Simulation summary

[PBE] RuCo3Si4 [R3], Al substituting for Si (next to 6 Co, 1 Ru and 6 Si), 6.25% Al (remark: doubtful): density of states N(E) averaged over approximately EF ± 0.4 eV = 0.501 states/eV per atom, degree of spin polarisation around EF = -32.98 %
[PBE] AgTe2Se [I4/mmm] (remark: doubtful): density of states N(E) averaged over approximately EF ± 0.4 eV = 0.491 states/eV per atom
[PBEsol] Mo3Al8 [C2/m], Ge substituting for Al (site 1 of 4), 1 in 24: density of states N(E) averaged over approximately EF ± 0.4 eV = 0.234 states/eV per atom
[PBE] Ga2NAs [P3m1]: density of states N(E) averaged over approximately EF ± 0.4 eV = 0.140 states/eV per atom
[AM05] TiCoNiSi6 [P3m1]: density of states N(E) averaged over approximately EF ± 0.4 eV = 0.271 states/eV per atom
[PBEsol] epsilon-Au3In, neutral Au vacancy (site 1 of 2), 32-atom cell: density of states N(E) averaged over approximately EF ± 0.4 eV = 0.311 states/eV per atom
[PBEsol] Ti3Co3GeSi2 [P-62m], Si-site Sb, 16.7% Sb: density of states N(E) averaged over approximately EF ± 0.4 eV = 0.748 states/eV per atom
[PBEsol] TaZrCN [P4/mmm], N-site Se, 1 in 8: density of states N(E) averaged over approximately EF ± 0.4 eV = 0.325 states/eV per atom